Q: What does DFT-HSE06 give for Bi on Al's site in zinc-blende AlP (space group F-43m)?
A: The distance from the Bi atom to its nearest neighbour, P (charge +2) is 2.57 Å, the displacement of the Bi atom from the lattice site (charge +2) is 0.08 Å, the distance from the Bi atom to its nearest neighbour, P (charge +1) is 2.62 Å, the displacement of the Bi atom from the lattice site (charge +1) is 0.01 Å, the distance from the Bi atom to its nearest neighbour, P (charge 0) is 2.64 Å and the displacement of the Bi atom from the lattice site (charge 0) is 0.18 Å.